{"formula": "cubic Mn4NiCo3", "sg": "Im-3m, no. 229", "xc": "WC", "magnetic moment per atom [Bohr magnetons per atom]": 2.14}
{"formula": "cubic BiRh4Mn4Sb3", "sg": "P-43m, no. 215", "xc": "PBEsol", "magnetic moment per atom [Bohr magnetons per atom]": 1.09}
{"formula": "rhombohedral Co3IrTa2", "sg": "R-3m, no. 166", "xc": "r²SCAN", "magnetic moment per atom [Bohr magnetons per atom]": 0.77}
{"formula": "rhombohedral SmKTe2", "sg": "R-3m, no. 166", "xc": "PBEsol+SOC", "magnetic moment per atom [Bohr magnetons per atom]": 1.27}
{"formula": "monoclinic MnScNa2Se4", "sg": "P2/m, no. 10", "xc": "HSE06", "magnetic moment per atom [Bohr magnetons per atom]": 0.50}
{"formula": "Mn2SnS4", "sg": "Cmmm", "case": "+2.25% shear strain between [010] and [100]", "xc": "AM05", "magnetic moment per atom [Bohr magnetons per atom]": 0.00}
{"formula": "tetragonal AgNi3Fe2", "sg": "P4/mmm, no. 123", "xc": "PBEsol", "magnetic moment per atom [Bohr magnetons per atom]": 1.14}
{"formula": "HfV2S4Se2", "sg": "P-3m1", "xc": "r²SCAN", "magnetic moment per atom [Bohr magnetons per atom]": 0.23}
{"formula": "cubic AuFe4Nb", "sg": "F-43m, no. 216", "xc": "PBEsol", "magnetic moment per atom [Bohr magnetons per atom]": 1.04}
{"formula": "rhombohedral Ga3GdO6", "sg": "R3, no. 146", "case": "+1.2% uniaxial strain along [0001]", "xc": "RS-DDH", "magnetic moment per atom [Bohr magnetons per atom]": 0.70}
{"formula": "tetragonal Co8Pd", "sg": "I4/mmm, no. 139", "case": "+1% biaxial strain in the (001) plane", "xc": "HSEsol", "remark": "doubtful: the cells may be in different spin or electronic states, so their differences needn't come from the stated change", "magnetic moment per atom [Bohr magnetons per atom]": 1.76}
{"formula": "orthorhombic SnNi2Gd2", "sg": "Immm, no. 71", "xc": "r²SCAN", "magnetic moment per atom [Bohr magnetons per atom]": 2.89}
{"formula": "CsCl-type cobalt monosilicide", "xc": "PBEsol", "magnetic moment per atom [Bohr magnetons per atom]": 0.25}
{"formula": "trigonal Mn2HgCdTe4", "sg": "P3m1, no. 156", "xc": "TASK", "remark": "not the ground state", "magnetic moment per atom [Bohr magnetons per atom]": 1.25}
{"formula": "orthorhombic VClBr3", "sg": "Pmn2_1, no. 31", "case": "at 2 GPa", "xc": "r2SCAN+rVV10", "magnetic moment per atom [Bohr magnetons per atom]": 0.20}
{"formula": "orthorhombic CrHf2N3", "sg": "Immm, no. 71", "case": "+1.5% biaxial strain in the (001) plane", "xc": "r²SCAN", "magnetic moment per atom [Bohr magnetons per atom]": 0.43}